| Crystal | Space group | Method | Result |
|---|---|---|---|
| Ba6Sr5Ca | Immm | r²SCAN | on-site magnetic moment m_Ca 0.03 μ_B |
| double perovskite Lu2MnNiO6 | - | r2SCAN+U | on-site magnetic moment m_Ni 1.65 μ_B; on-site magnetic moment m_Mn 2.70 μ_B |
| Mn3NiRh12 | P4/mmm | r²SCAN | on-site magnetic moment m_Ni -0.97 μ_B |
| BiInLa4O | Cmcm | r2SCAN+rVV10 | on-site magnetic moment m_In -0.06 μ_B |
| filled beta-manganese Co2Mo3N | - | r²SCAN | on-site magnetic moment m_Co 1.65 μ_B |
| AlBaO8V2 | P-3m1 | r²SCAN | on-site magnetic moment m_V -0.06 μ_B |
| CrMo2W | P4mm | r²SCAN | on-site magnetic moment m_W -0.13 μ_B; on-site magnetic moment m_Cr 0.42 μ_B |
| CaMnIn5 | P4/mmm | r²SCAN | on-site magnetic moment m_Ca -0.03 μ_B; on-site magnetic moment m_Mn 3.82 μ_B |
| Ba2O6RhTi | Fm-3m | r²SCAN | on-site magnetic moment m_Rh 0.46 μ_B; on-site magnetic moment m_Ti -0.04 μ_B; on-site magnetic moment m_O 0.08 μ_B |
| CeCm4N5 | R-3m | r²SCAN | on-site magnetic moment m_Ce -0.40 μ_B |
| Ce4LiS5 | I4/m | r²SCAN | on-site magnetic moment m_Ce 1.04 μ_B |
| Br6MnNa2Rb | P1 | r2SCAN+U+rVV10 | on-site magnetic moment m_Mn 4.00 μ_B |